Relaxed structures from a DFT study of these cases:
- an O vacancy with added N near the interface of amorphous HfO2 on amorphous SiO2
- an O vacancy near the interface of amorphous HfO2 on amorphous SiO2

They can include metastable forms and reference structures, such as a clean host or a free molecule. Learned potentials proposed many of the starting structures, and made any amorphous part.

A periodic cell (Hf40NO149Si35, charge +5), relaxed in r2SCAN:
225
Lattice="11 0 0 0 11 0 0 0 24.3671" pbc="T T T"
Hf 3.265 10.737 0.236
Si 7.93 2.416 0.266
O 7.024 3.822 0.334
O 0.739 8.664 0.428
O 1.206 3.284 0.587
Hf 4.339 7.591 0.903
O 6.952 1.288 0.971
O 9.279 2.867 1.099
Hf 10.673 4.688 1.051
O 8.844 5.848 1.156
O 6.248 8.091 1.247
Hf 10.768 10.272 1.237
O 1.571 0.213 1.344
O 9.018 8.716 1.343
Hf 7.22 10.064 1.443
O 9.04 0.17 1.927
O 3.937 0.83 1.899
O 3.338 9.195 1.93
Hf 2.205 2.082 2.057
O 0.637 5.901 2.332
O 4.137 3.297 2.473
O 3.427 6.659 2.499
Hf 5.639 1.904 2.638
Hf 7.818 4.894 2.609
O 0.186 9.034 2.934
O 5.795 10.743 2.904
O 0.226 1.57 3.003
Hf 9.265 1.892 3.044
O 7.375 2.957 3.005
O 9.726 4.212 3.162
Hf 1.656 7.614 3.221
Hf 9.326 8.192 3.341
O 7.604 9.178 3.292
O 5.931 5.357 3.404
O 1.627 3.549 3.486
Hf 3.673 10.423 3.501
Hf 3.921 4.986 3.595
O 8.206 6.491 3.898
O 2.598 1.04 3.991
O 8.202 0.579 4.339
Hf 0.295 4.972 4.316
O 10.881 7.069 4.474
O 5.465 1.621 4.617
O 2.72 8.725 4.553
O 2.14 5.929 4.662
Hf 6.647 10.123 4.778
Hf 1.122 2.008 4.96
O 9.951 2.365 5.145
Hf 6.609 6.228 5.245
O 4.656 10.177 5.229
O 3.832 3.814 5.319
O 9.286 8.982 5.284
O 6.144 8.204 5.367
O 4.531 6.244 5.471
O 0.289 0.162 5.655
O 7.304 4.389 5.724
Hf 9.223 0.302 5.98
O 1.166 3.798 5.997
O 10.05 5.269 5.992
Hf 4.18 8.314 6.078
Hf 4.476 2.114 6.215
Hf 9.943 7.355 6.285
Hf 8.904 3.633 6.414
Hf 2.754 5.145 6.518
O 2.434 1.542 6.653
O 7.349 10.605 6.653
O 8.045 6.777 6.916
O 8.515 1.766 7.191
O 0.6 8.129 7.18
Hf 1.002 10.157 7.168
O 3.185 6.989 7.443
O 2.883 9.758 7.364
O 4.946 0.542 7.544
O 5.999 2.772 7.518
O 9.83 10.086 7.682
O 3.506 3.658 7.922
O 5.141 8.659 7.92
O 1.168 5.534 7.978
Hf 6.852 0.877 8.146
O 5.721 5.725 8.256
O 9.129 4.064 8.471
Hf 2.11 2.224 8.552
O 0.724 0.613 8.709
Hf 7.788 6.066 8.778
Hf 1.771 7.399 8.849
Hf 4.208 10.251 8.922
Hf 5.276 3.897 9.052
Hf 10.893 4.816 9.32
O 9.725 6.546 9.276
Hf 4.898 7.305 9.36
O 6.261 10.39 9.538
Hf 10.058 10.571 9.486
O 8.684 1.056 9.629
O 3.385 1.197 9.554
O 3.208 8.568 9.673
O 0.475 8.946 9.673
O 6.98 7.526 9.795
O 1.418 3.566 9.919
O 3.438 5.978 9.926
O 6.181 2.129 10.017
O 7.08 4.527 10.007
Hf 8.18 2.89 10.327
O 0.928 6.189 10.571
O 9.07 9.197 10.636
O 4.153 3.65 10.801
O 9.973 3.685 10.964
Hf 10.418 7.643 10.992
Hf 7.081 9.28 11.023
N 1.444 0.691 11.125
Hf 2.62 4.918 11.342
O 5.159 8.302 11.266
O 4.109 10.64 11.261
Hf 4.52 1.715 11.388
O 1.611 10.638 11.38
O 7.468 10.919 12.045
O 9.115 6.568 12.106
Si 4.273 9.315 12.199
O 2.726 2.033 12.337
O 8.255 2.37 12.378
O 0.372 8.082 12.621
Hf 10.196 3.069 12.826
O 5.745 1.762 12.888
O 3.387 5.819 12.915
Si 7.234 1.168 13.008
O 7.301 8.194 12.989
O 3.002 8.735 12.996
O 0.352 1.557 13.219
O 0.763 4.284 13.297
O 5.337 9.782 13.353
Si 8.462 7.123 13.459
Si 1.937 1.524 13.683
O 2.295 10.984 13.868
Si 0.08 7.867 14.194
Si 6.177 8.656 14.161
O 7.75 5.965 14.33
Si 4.24 6.057 14.286
O 5.295 7.321 14.278
O 9.474 8.003 14.376
Si 2.453 9.464 14.37
O 7.69 0.868 14.506
O 9.596 4.178 14.472
O 5.017 4.648 14.518
Si 0.238 4.824 14.765
O 0.399 6.391 14.777
O 2.416 2.38 14.932
O 1.036 8.926 14.924
Si 8.264 4.814 15.34
O 7.071 9.363 15.297
O 3.369 6.343 15.633
O 3.529 9.347 15.554
O 7.082 3.818 15.777
Si 7.673 10.841 15.766
Si 5.441 3.945 15.927
O 4.738 2.498 16.137
O 0.624 4.121 16.115
Si 3.194 2.063 16.356
O 9.161 10.945 16.382
O 9.118 5.37 16.551
O 2.907 0.532 16.714
O 6.672 0.341 16.906
O 0.155 1.606 16.901
Si 3.313 10.01 17.038
O 4.924 4.893 17.139
Si 4.065 6.286 17.125
Si 0.812 3.046 17.334
O 5.148 7.473 17.372
O 2.418 2.936 17.473
Si 9.92 0.762 17.575
O 2.297 9.108 17.888
O 4.625 10.057 17.899
O 7.428 6.572 18.041
Si 8.8 5.788 18.091
Si 6.115 10.503 18.168
O 2.946 6.524 18.26
O 9.056 1.913 18.363
O 6.935 9.124 18.431
O 10.014 6.724 18.517
Si 6.323 7.619 18.495
O 0.097 3.54 18.687
O 10.328 10.668 18.681
O 8.633 4.452 18.966
Si 2.503 7.927 18.995
Si 9.6 3.191 19.232
O 6.078 0.454 19.433
O 1.099 7.733 19.684
Si 10.58 7.335 19.888
O 5.85 7.211 19.989
O 3.548 8.352 20.173
Si 9.847 10.274 20.183
O 9.765 8.669 20.32
O 8.41 10.898 20.567
Si 6.988 0.639 20.724
O 9.613 2.932 20.838
O 7.12 2.231 20.903
O 10.478 6.179 21.029
Si 4.675 7.575 21.045
O 10.953 10.919 21.171
O 3.995 6.254 21.695
Si 8.28 2.938 21.753
O 6.202 0.036 21.997
O 7.812 4.409 22.232
O 5.353 8.527 22.205
O 1.111 7.527 22.485
Si 0.454 0.367 22.613
O 1.003 1.901 22.601
Si 10.758 6.582 22.567
O 2.605 4.109 22.78
O 5.196 4.203 22.823
Si 3.869 5.151 22.886
Si 6.057 9.779 22.959
O 1.756 10.315 22.964
O 8.407 2.074 23.138
O 9.501 7.444 23.067
Si 6.64 4.698 23.314
Si 1.977 2.819 23.518
Si 1.617 8.675 23.462
O 10.948 5.363 23.622
O 6.645 6.241 23.694
O 7.465 9.403 23.71
O 10.438 0.064 23.807
O 3.191 8.626 23.869
O 3.05 1.79 24.191
O 3.856 5.943 24.295
Hf 8.07 7.469 24.329
O 5.231 10.271 24.3

A periodic cell (Hf40NO149Si35, charge +4, net moment 1 μB), relaxed in r2SCAN:
225
Lattice="11 0 0 0 11 0 0 0 24.3671" pbc="T T T"
Hf 3.279 10.731 0.224
Si 7.941 2.401 0.26
O 7.026 3.799 0.314
O 0.734 8.671 0.423
O 1.217 3.272 0.583
Hf 4.346 7.59 0.904
O 6.963 1.27 0.956
O 9.29 2.846 1.093
Hf 10.677 4.665 1.062
O 8.841 5.825 1.169
O 6.26 8.073 1.248
O 1.592 0.201 1.323
Hf 10.783 10.274 1.259
O 9.029 8.7 1.354
Hf 7.238 10.053 1.453
O 9.04 0.155 1.93
O 3.954 0.821 1.883
O 3.364 9.194 1.915
Hf 2.216 2.065 2.056
O 0.647 5.876 2.329
O 4.144 3.292 2.465
O 3.438 6.657 2.496
Hf 5.648 1.894 2.626
Hf 7.832 4.886 2.644
O 0.203 9.015 2.938
O 5.816 10.734 2.893
O 0.23 1.528 2.978
O 7.384 2.941 2.992
Hf 9.278 1.876 3.056
O 9.741 4.191 3.162
Hf 1.667 7.586 3.245
O 7.62 9.165 3.302
O 5.942 5.362 3.403
Hf 9.343 8.177 3.357
O 1.622 3.515 3.478
Hf 3.692 10.408 3.495
Hf 3.941 4.979 3.598
O 8.223 6.485 3.914
O 2.602 1.015 3.959
O 8.232 0.564 4.349
Hf 0.313 4.942 4.332
O 10.894 7.04 4.479
O 2.732 8.716 4.549
O 5.469 1.604 4.596
O 2.158 5.91 4.652
Hf 6.666 10.117 4.786
Hf 1.149 1.986 4.967
O 9.987 2.361 5.138
O 4.676 10.159 5.212
O 3.859 3.811 5.3
Hf 6.62 6.223 5.266
O 9.318 8.953 5.292
O 6.164 8.199 5.378
O 4.545 6.24 5.485
O 0.326 0.139 5.638
O 7.328 4.367 5.666
Hf 9.263 0.257 5.995
O 1.194 3.787 5.986
O 10.062 5.239 5.998
Hf 4.195 8.314 6.106
Hf 4.511 2.114 6.217
Hf 9.961 7.319 6.302
Hf 8.906 3.602 6.412
Hf 2.781 5.131 6.537
O 2.488 1.557 6.614
O 7.392 10.56 6.655
O 8.046 6.744 6.92
Hf 1.02 10.095 7.144
O 8.546 1.729 7.174
O 0.631 8.067 7.168
O 2.925 9.768 7.324
O 4.997 0.513 7.499
O 6.055 2.75 7.486
O 3.204 6.971 7.469
O 9.896 10.071 7.676
O 3.545 3.656 7.896
O 5.154 8.647 7.932
O 1.186 5.497 7.978
Hf 6.88 0.85 8.14
O 5.71 5.71 8.28
Hf 2.133 2.182 8.541
O 9.141 4.006 8.456
O 0.809 0.556 8.649
Hf 7.775 6.061 8.801
Hf 1.782 7.34 8.908
Hf 4.211 10.271 8.918
Hf 5.32 3.852 9.034
Hf 10.901 4.758 9.308
O 9.717 6.493 9.265
Hf 4.866 7.297 9.374
O 3.497 1.262 9.497
O 6.272 10.381 9.528
Hf 10.102 10.535 9.53
O 8.711 1.014 9.617
O 3.2 8.596 9.645
O 0.454 8.827 9.665
O 6.96 7.51 9.816
O 1.435 3.52 9.892
O 6.218 2.115 10.001
O 7.117 4.504 9.997
O 3.361 6.027 9.981
Hf 8.198 2.846 10.321
O 0.888 6.105 10.589
O 9.066 9.164 10.637
O 4.202 3.707 10.76
O 9.991 3.663 10.957
Hf 10.398 7.579 10.986
Hf 7.075 9.285 11.016
N 0.634 0.379 11.106
O 4.107 10.683 11.232
O 5.136 8.333 11.261
Hf 4.432 1.757 11.402
Hf 2.608 4.849 11.387
O 1.452 10.684 11.493
O 9.055 6.55 12.114
O 7.483 10.909 12.055
Si 4.247 9.367 12.172
O 2.747 2.321 12.373
O 8.267 2.366 12.383
O 0.392 7.965 12.602
O 5.738 1.765 12.845
Hf 10.196 3.107 12.843
O 3.377 5.806 12.935
Si 7.222 1.173 12.991
O 7.268 8.209 12.993
O 2.965 8.807 12.967
O 0.734 4.392 13.291
O 5.307 9.809 13.347
O 0.372 1.671 13.352
Si 8.436 7.147 13.461
Si 1.985 1.661 13.66
O 2.408 0.122 13.84
Si 0.078 7.901 14.174
Si 6.142 8.683 14.153
Si 4.226 6.067 14.297
O 5.258 7.35 14.287
O 9.467 8.049 14.334
Si 2.428 9.583 14.313
O 7.728 6.024 14.385
O 7.647 0.892 14.507
O 9.582 4.243 14.473
O 5.023 4.672 14.549
Si 0.227 4.895 14.775
O 0.976 9.071 14.816
O 0.391 6.466 14.87
O 2.444 2.455 14.967
O 7.036 9.39 15.296
Si 8.259 4.853 15.358
O 3.457 9.383 15.534
O 3.356 6.346 15.65
O 7.086 3.849 15.806
Si 7.657 10.863 15.759
Si 5.444 3.967 15.955
O 0.612 4.146 16.105
O 4.751 2.52 16.189
Si 3.193 2.103 16.378
O 9.155 10.964 16.364
O 9.124 5.383 16.574
O 2.897 0.572 16.741
O 6.692 0.364 16.933
O 0.149 1.627 16.903
Si 3.287 10.039 17.02
Si 4.057 6.301 17.135
O 4.92 4.912 17.169
Si 0.802 3.074 17.322
O 5.145 7.485 17.372
O 2.405 2.97 17.498
Si 9.911 0.78 17.56
O 4.628 10.054 17.84
O 2.289 9.14 17.902
O 7.433 6.594 18.046
Si 8.8 5.802 18.107
Si 6.101 10.51 18.165
O 9.04 1.929 18.348
O 2.94 6.552 18.272
O 6.922 9.135 18.447
O 10.017 6.733 18.535
Si 6.315 7.628 18.496
O 0.075 3.567 18.673
O 10.315 10.686 18.674
O 8.615 4.468 18.983
Si 2.5 7.956 19.002
Si 9.585 3.202 19.222
O 6.028 0.441 19.449
O 1.099 7.757 19.699
Si 10.582 7.348 19.903
O 5.84 7.206 19.985
O 3.551 8.373 20.18
Si 9.835 10.287 20.174
O 9.761 8.682 20.322
O 8.389 10.899 20.54
Si 6.966 0.633 20.721
O 9.604 2.922 20.824
O 7.107 2.224 20.899
O 10.481 6.186 21.037
Si 4.671 7.577 21.046
O 10.926 10.934 21.176
Si 8.276 2.927 21.745
O 3.984 6.256 21.688
O 6.208 0.027 22.008
O 7.808 4.399 22.217
O 5.364 8.518 22.204
O 1.113 7.514 22.496
Si 0.449 0.364 22.619
O 1.003 1.897 22.599
Si 10.758 6.573 22.581
O 2.605 4.106 22.774
O 5.195 4.205 22.81
Si 3.867 5.151 22.881
O 1.752 10.307 22.946
Si 6.072 9.763 22.965
O 8.416 2.063 23.127
O 9.501 7.434 23.078
Si 6.642 4.686 23.308
Si 1.984 2.811 23.513
Si 1.615 8.674 23.463
O 10.943 5.348 23.628
O 6.654 6.229 23.69
O 7.479 9.386 23.71
O 10.445 0.063 23.822
O 3.192 8.623 23.861
O 3.066 1.781 24.167
O 3.857 5.944 24.288
O 5.243 10.249 24.302
Hf 8.074 7.45 24.351

A periodic cell (Hf40NO149Si35, charge +5), relaxed in HSE06:
225
Lattice="11 0 0 0 11 0 0 0 24.3671" pbc="T T T"
Si 7.897 2.429 0.275
O 7.006 3.84 0.335
Hf 3.248 10.746 0.256
O 0.721 8.684 0.408
O 1.183 3.297 0.582
Hf 4.315 7.594 0.9
O 6.926 1.309 0.993
Hf 10.653 4.708 1.036
O 9.247 2.886 1.096
O 8.83 5.88 1.151
O 6.217 8.115 1.21
Hf 10.748 10.284 1.211
O 8.982 8.745 1.314
O 1.547 0.229 1.356
Hf 7.191 10.084 1.43
O 9.027 0.187 1.91
O 3.915 0.844 1.923
O 3.337 9.218 1.93
Hf 2.187 2.098 2.061
O 0.631 5.905 2.316
O 4.119 3.306 2.496
O 3.403 6.664 2.496
Hf 7.801 4.906 2.59
Hf 5.615 1.917 2.683
O 0.155 9.04 2.9
O 5.771 10.76 2.928
O 0.201 1.605 3.011
Hf 9.234 1.904 3.031
O 7.355 2.973 3.008
O 9.71 4.228 3.136
Hf 1.629 7.631 3.213
Hf 9.289 8.208 3.307
O 7.56 9.181 3.257
O 5.925 5.36 3.403
O 1.604 3.561 3.487
Hf 3.657 10.435 3.514
Hf 3.909 5.005 3.609
O 8.188 6.496 3.886
O 2.575 1.05 4.02
O 8.162 0.59 4.318
Hf 0.278 4.991 4.283
O 10.866 7.095 4.422
O 2.716 8.727 4.538
O 5.412 1.638 4.657
O 2.117 5.94 4.667
Hf 6.64 10.108 4.782
Hf 1.078 2.022 4.943
O 9.895 2.388 5.143
Hf 6.611 6.215 5.248
O 9.207 8.984 5.24
O 4.642 10.154 5.238
O 3.772 3.796 5.323
O 4.524 6.229 5.426
O 6.136 8.189 5.373
O 0.205 0.203 5.591
O 7.297 4.392 5.737
O 10.047 5.305 5.939
Hf 9.153 0.39 5.986
O 1.124 3.794 6.007
Hf 4.181 8.28 6.053
Hf 9.931 7.398 6.222
Hf 4.417 2.111 6.259
Hf 8.91 3.684 6.419
Hf 2.709 5.122 6.511
O 2.31 1.43 6.734
O 7.314 10.663 6.652
O 8.087 6.787 6.916
O 0.531 8.288 7.081
O 8.437 1.844 7.201
Hf 0.968 10.365 7.17
O 3.227 6.942 7.427
O 2.741 9.601 7.524
O 4.874 0.515 7.567
O 5.887 2.785 7.557
O 9.841 10.203 7.654
O 3.452 3.628 7.913
O 1.122 5.667 7.923
O 5.113 8.678 7.886
Hf 6.776 0.925 8.165
O 5.82 5.733 8.177
O 9.153 4.154 8.471
Hf 2.105 2.225 8.633
Hf 1.741 7.606 8.634
O 0.646 0.719 8.772
Hf 7.83 6.064 8.767
Hf 4.178 10.204 8.958
Hf 5.216 3.979 9.132
Hf 10.935 4.905 9.327
O 9.76 6.587 9.341
Hf 4.969 7.288 9.317
Hf 10.011 10.622 9.487
O 3.35 1.133 9.59
O 8.633 1.093 9.62
O 0.477 9.048 9.643
O 6.23 10.398 9.556
O 3.251 8.418 9.719
O 7.019 7.554 9.753
O 1.446 3.651 9.936
O 3.857 5.697 9.9
O 6.163 2.159 10.022
O 7.059 4.554 10.023
Hf 8.174 2.926 10.333
O 1.091 6.3 10.485
O 9.1 9.208 10.64
O 4.081 3.507 10.873
O 9.986 3.691 10.952
Hf 10.519 7.704 10.99
Hf 7.098 9.269 11.021
N 1.459 0.67 11.261
Hf 2.71 4.972 11.289
O 5.205 8.25 11.269
O 4.099 10.548 11.253
Hf 4.541 1.62 11.396
O 1.571 10.612 11.476
O 7.513 10.913 12.027
O 9.218 6.587 12.083
Si 4.304 9.246 12.204
O 2.721 1.795 12.369
O 8.265 2.374 12.364
O 0.423 8.088 12.662
Hf 10.215 3.062 12.819
O 5.772 1.717 12.89
O 3.441 5.838 12.891
Si 7.269 1.153 12.994
O 7.362 8.167 12.96
O 3.051 8.71 13.053
O 0.337 1.535 13.244
O 0.777 4.226 13.341
O 5.396 9.743 13.319
Si 8.53 7.101 13.427
Si 1.905 1.437 13.747
O 2.166 10.896 13.996
Si 6.244 8.629 14.133
Si 0.115 7.811 14.222
O 7.806 5.921 14.258
Si 4.284 6.057 14.269
O 5.361 7.301 14.27
O 9.51 7.972 14.382
Si 2.478 9.393 14.438
O 7.745 0.851 14.484
O 9.609 4.12 14.499
O 5.031 4.639 14.506
Si 0.24 4.761 14.798
O 0.39 6.323 14.775
O 2.431 2.333 14.944
O 1.105 8.781 15.013
Si 8.278 4.804 15.321
O 7.14 9.34 15.256
O 3.412 6.36 15.609
O 3.583 9.346 15.596
Si 7.705 10.823 15.739
O 7.09 3.826 15.767
Si 5.453 3.946 15.917
O 4.754 2.503 16.131
O 0.618 4.087 16.161
Si 3.221 2.053 16.369
O 9.172 10.949 16.393
O 9.101 5.402 16.531
O 6.65 0.288 16.841
O 2.965 0.53 16.757
O 0.189 1.576 16.933
O 4.931 4.893 17.122
Si 4.087 6.292 17.108
Si 3.349 10.008 17.076
Si 0.84 3.014 17.37
O 5.174 7.464 17.376
O 2.446 2.926 17.484
Si 9.94 0.748 17.588
O 2.308 9.117 17.903
O 4.643 10.034 17.966
Si 8.806 5.779 18.084
O 7.421 6.533 18.09
Si 6.146 10.482 18.142
O 2.959 6.53 18.23
O 9.085 1.899 18.378
O 6.967 9.107 18.411
O 10.004 6.73 18.512
Si 6.336 7.612 18.506
O 0.139 3.492 18.733
O 10.329 10.644 18.684
O 8.679 4.432 18.941
Si 2.507 7.916 18.985
Si 9.627 3.172 19.249
O 6.17 0.477 19.368
O 1.103 7.699 19.657
Si 10.584 7.33 19.879
O 5.854 7.242 20.002
O 3.533 8.333 20.177
Si 9.865 10.268 20.191
O 9.79 8.667 20.329
O 8.438 10.893 20.597
Si 7.01 0.628 20.704
O 7.117 2.217 20.909
O 9.602 2.929 20.855
O 10.479 6.182 21.025
Si 4.665 7.572 21.048
O 10.982 10.924 21.157
O 3.998 6.241 21.684
Si 8.266 2.931 21.761
O 6.173 0.003 21.928
O 7.798 4.402 22.229
O 5.32 8.519 22.222
O 1.096 7.553 22.473
Si 0.469 0.38 22.599
O 1.021 1.91 22.59
Si 10.748 6.603 22.558
O 2.604 4.112 22.787
O 5.19 4.2 22.821
Si 3.868 5.15 22.881
Si 6.027 9.788 22.938
O 9.487 7.457 23.049
O 1.764 10.329 22.964
O 8.371 2.077 23.152
Si 6.63 4.701 23.307
Si 1.97 2.83 23.526
Si 1.606 8.693 23.453
O 10.94 5.393 23.617
O 6.644 6.242 23.678
O 7.433 9.423 23.693
O 10.445 0.084 23.782
O 3.171 8.636 23.883
O 3.028 1.808 24.226
O 3.857 5.95 24.282
Hf 8.048 7.491 24.3
O 5.209 10.319 24.265

A periodic cell (Hf40NO149Si35, charge +4, net moment 1 μB), relaxed in HSE06:
225
Lattice="11 0 0 0 11 0 0 0 24.3671" pbc="T T T"
Hf 7.996 7.339 0.065
Si 7.965 2.336 0.186
O 6.953 3.624 0.174
Hf 3.224 10.703 0.199
O 0.712 8.595 0.43
O 1.135 3.261 0.565
O 7.035 1.178 0.923
Hf 4.312 7.566 0.866
O 9.293 2.797 1.044
Hf 10.591 4.657 1.099
O 6.224 8.047 1.246
Hf 10.769 10.192 1.216
O 1.535 0.183 1.314
O 8.722 5.749 1.313
O 9.013 8.637 1.401
Hf 7.29 10.027 1.477
O 3.945 0.798 1.825
O 3.345 9.175 1.899
O 9.105 0.124 1.976
Hf 2.22 2.073 1.996
O 4.18 3.269 2.37
O 0.596 5.891 2.365
Hf 5.672 1.863 2.517
O 3.415 6.649 2.472
O 7.391 2.905 2.907
Hf 7.814 4.879 2.931
O 5.832 10.737 2.862
O 0.264 1.677 2.994
Hf 9.292 1.885 3.039
O 0.216 9 2.953
O 9.783 4.15 3.202
Hf 1.685 7.584 3.252
O 1.788 3.609 3.419
O 5.875 5.418 3.437
Hf 9.368 8.21 3.437
O 7.654 9.209 3.355
Hf 3.861 4.908 3.513
Hf 3.694 10.414 3.455
O 2.588 1.015 3.868
O 8.236 6.585 4.038
O 8.278 0.602 4.379
Hf 0.354 4.967 4.35
O 5.514 1.626 4.519
O 2.194 5.951 4.646
O 10.899 7.028 4.561
O 2.708 8.76 4.564
Hf 6.683 10.193 4.792
Hf 1.176 2.026 4.898
O 9.998 2.403 5.195
O 4.693 10.192 5.163
O 3.977 3.911 5.301
O 7.488 4.382 5.25
Hf 6.564 6.29 5.318
O 6.195 8.255 5.385
O 9.38 8.95 5.393
O 0.346 0.217 5.625
O 4.545 6.335 5.62
O 1.299 3.829 5.897
Hf 9.297 0.336 6.044
Hf 4.632 2.195 6.147
O 10.129 5.2 6.114
Hf 4.215 8.396 6.131
O 2.62 1.579 6.439
Hf 8.85 3.642 6.393
Hf 9.922 7.27 6.379
Hf 2.846 5.197 6.548
O 7.422 10.625 6.667
O 7.963 6.584 6.956
Hf 1.066 9.988 6.986
O 8.552 1.793 7.215
O 0.618 8.014 7.232
O 2.987 9.813 7.223
O 5.03 0.626 7.479
O 6.118 2.888 7.459
O 3.272 7.021 7.583
O 9.974 10.146 7.709
O 3.529 3.689 7.91
O 5.186 8.768 7.926
O 1.307 5.52 8.027
Hf 6.9 0.907 8.165
Hf 2.164 2.069 8.297
O 5.664 5.723 8.41
O 8.923 4.123 8.484
O 1.116 0.243 8.588
O 0.51 2.941 8.795
Hf 7.734 6.033 8.907
Hf 4.173 10.381 8.901
Hf 1.816 7.331 8.985
Hf 5.279 3.841 9.1
Hf 10.839 4.733 9.145
O 9.737 6.57 9.125
Hf 4.882 7.425 9.355
O 3.59 1.411 9.497
O 6.235 10.476 9.546
Hf 10.291 10.54 9.544
O 3.198 8.725 9.59
O 8.787 1.014 9.657
O 6.952 7.607 9.793
O 0.494 8.77 9.809
O 6.241 2.171 9.978
O 7.042 4.529 10.134
O 3.359 6.288 10.225
Hf 8.23 2.884 10.31
O 0.875 5.908 10.564
O 9.139 9.215 10.657
N 1.04 1.889 10.774
O 4.003 3.818 10.82
Hf 10.352 7.505 10.943
O 0.277 1.061 11.025
O 10.01 3.777 10.977
Hf 7.12 9.372 10.973
O 5.133 8.489 11.238
O 4.003 10.788 11.282
Hf 4.322 1.822 11.444
Hf 2.672 5.174 11.646
O 8.824 6.541 11.857
O 7.439 10.937 12.128
Si 4.197 9.452 12.175
O 8.281 2.424 12.382
O 2.662 2.303 12.471
O 0.392 7.467 12.605
O 5.733 1.85 12.798
Hf 10.149 3.265 12.908
O 7.179 8.22 12.928
O 2.871 8.851 12.869
Si 7.21 1.256 12.996
O 3.455 6.002 13.192
Si 8.277 7.042 13.269
O 0.738 4.493 13.437
O 5.2 9.837 13.42
O 0.274 1.851 13.532
O 2.164 0.098 13.772
Si 1.877 1.662 13.754
O 7.62 5.832 14.108
Si 10.988 7.71 14.136
O 9.373 7.814 14.168
Si 6.168 8.777 14.151
Si 2.217 9.56 14.201
O 7.627 1.037 14.529
O 5.364 7.437 14.503
Si 4.338 6.171 14.551
O 0.739 9.049 14.585
O 9.599 4.316 14.652
O 5.059 4.729 14.712
O 2.49 2.357 15.049
Si 0.24 4.9 14.952
O 0.374 6.473 15.116
O 7.154 9.502 15.189
Si 8.183 4.959 15.345
O 3.151 9.317 15.472
Si 7.78 10.937 15.71
O 7.134 3.869 15.876
O 3.52 6.397 15.929
Si 5.499 3.918 16.055
O 4.85 2.445 16.161
O 9.322 10.981 16.195
O 0.616 4.108 16.262
Si 3.306 2.031 16.422
O 8.764 5.885 16.491
O 3.091 0.513 16.847
O 0.334 1.522 16.917
Si 3.374 9.943 16.946
O 6.938 0.325 17.014
O 4.937 4.72 17.345
O 4.907 9.775 17.312
Si 0.934 2.967 17.4
Si 4.263 6.205 17.378
Si 10.05 0.68 17.48
O 2.539 2.92 17.534
O 5.547 7.168 17.541
O 2.511 9.156 18.041
Si 8.946 5.82 18.105
Si 6.189 10.354 18.055
O 9.166 1.792 18.275
O 10.327 6.545 18.454
O 3.208 6.593 18.523
O 7.041 9.052 18.498
O 8.824 4.301 18.572
O 10.377 10.544 18.575
O 0.241 3.341 18.798
O 7.783 6.595 18.828
Si 6.525 7.546 18.773
Si 9.674 3.071 19.137
Si 2.634 7.989 19.159
O 5.879 0.211 19.371
O 1.197 7.73 19.749
Si 10.688 7.258 19.859
Si 9.827 10.182 20.064
O 5.834 7.28 20.194
O 9.804 8.576 20.194
O 8.35 10.771 20.34
O 3.575 8.472 20.396
Si 6.903 0.435 20.595
O 9.484 2.893 20.728
O 7.032 2.02 20.818
O 10.468 6.148 21.028
O 10.835 10.875 21.13
Si 4.638 7.564 21.22
Si 8.163 2.806 21.647
O 3.882 6.224 21.715
O 6.22 10.786 21.896
O 7.629 4.266 22.07
O 1.005 7.489 22.501
O 5.332 8.356 22.474
Si 0.363 0.299 22.577
O 0.912 1.837 22.583
Si 10.647 6.55 22.585
O 2.493 4.078 22.766
O 5.074 4.153 22.792
Si 3.767 5.105 22.892
O 1.673 10.258 22.92
O 8.419 1.995 23.043
Si 6.066 9.692 23.029
O 9.369 7.377 23.077
Si 6.556 4.567 23.246
Si 1.554 8.634 23.448
Si 1.87 2.78 23.495
O 10.819 5.346 23.662
O 6.649 6.09 23.697
O 7.466 9.348 23.792
O 10.377 10.968 23.784
O 3.125 8.605 23.853
O 2.966 1.768 24.159
O 3.787 5.905 24.293
O 5.188 10.29 24.266
